A Mo atom (in C12H31MoN4, which has no bond to the surface; bonded to 4 N) of reacted Mo(NtBu)2(NMe2)2 (turned into C12H31MoN4 (with H from the slab, with no bond to the surface)) on Ru(0001) slab with H adatoms in threefold fcc sites at full monolayer coverage (θ = 0.63 nm⁻²) was studied in r²SCAN+rVV10 (remark: other products may be lower), where its smallest bond length d(Mo–N) equals 1.74 Å, its longest Mo–N bond length equals 2.18 Å and its height above the topmost non-hydrogen atom of the adsorbate-free surface equals 4.4 Å.